At the r2SCAN level, the (001) face of Ag₂Mn₃V₃O₁₂ (C2/c) (top layer Ag, then O) shows a vacuum work function of 4.59 eV.
At the r2SCAN level, the (100) face of BaPdSi (P2₁3) (top layer Pd, then Ba) shows a vacuum work function of 2.90 eV.
At the r2SCAN level, the (0001) face of Sc₅Ga₃ (P6₃/mcm) (top layer 2 Sc, then Sc₃Ga₃) shows a vacuum work function of 2.60 eV.
According to r2SCAN, the (100) face of Ti₇WN₈ (Fm3̄m) (top layer Ti₃WN₄, then Ti₄N₄) has a vacuum work function of 2.91 eV.
According to r2SCAN, the (001) face of Sc₅Zr₄N₁₀ (C2/m) (top layer a half layer of N, then ZrN) has a vacuum work function of 3.51 eV.
At the r2SCAN level, the (100) face of Nb₄CuSi (P4/mcc) (top layer Cu, then Nb) shows a vacuum work function of 4.25 eV.
According to r2SCAN, the (100) face of Li₄Ce₃Ge₄ (Immm) (top layer Li₄Ce₃Ge₄, then Li₄Ce₃Ge₄) has a vacuum work function of 3.03 eV.
According to r2SCAN, the (001) face of Tb₂Mo₃Si₄ (P2₁/c) (top layer Tb, then 2 Si) has a vacuum work function of 3.39 eV.
According to r2SCAN, the (100) surface of CaNiIn2 (Cmcm) (ending in CaNiIn2 over CaNiIn2) has a vacuum work function of 3.80 eV.
At the r2SCAN+rVV10 level, the (101̄1) face of SrHfSb₂ (R3̄m) (top layer Sb, then Hf) shows a vacuum work function of 4.82 eV.
According to r2SCAN, the (110) surface of C15 LaMg2 (Fd-3m) (ending in Mg over LaMg) has a vacuum work function of 3.62 eV.
At the r2SCAN level, the (100) face of Ru₃Sn₇ (Im3̄m) (top layer a half layer of Sn, then RuSn₄) shows a vacuum work function of 4.37 eV.
According to r2SCAN, the (011) face of Sc₅As₂Se (Pnma) (top layer As, then Sc) has a vacuum work function of 3.46 eV.
According to r2SCAN, the (100) face of antiperovskite Mn₃RhN (Pm3̄m) (top layer MnRh, then Mn₂N) has a vacuum work function of 4.45 eV.
According to r2SCAN+rVV10, the (001) surface of Ag3SiSe4 (I-42m) (ending in half a plane of Ag over 2 Se) has a vacuum work function of 5.68 eV.
According to r2SCAN, the (101̄0) face of AlB2-type gadolinium diboride (top layer B, then B) has a vacuum work function of 4.87 eV.